Computed values

Formula & Space group & Method & Result & measured \\
\hline
palmierite-type Ba$_3$P$_2$O$_8$ & - & r2SCAN+D3(BJ)-ATM & mean electronic relative permittivity 3.111; long-wavelength refractive index (mean over directions) 1.764; birefringence (extraordinary less ordinary index) -0.006 & refractive index 1.645 (at 589 nm, greatest principal value) \\
Cs$_2$TlPO$_4$ & Imm2 & DFT (r2SCAN) & mean electronic relative permittivity 3.114; long-wavelength refractive index (mean over directions) 1.765 & - \\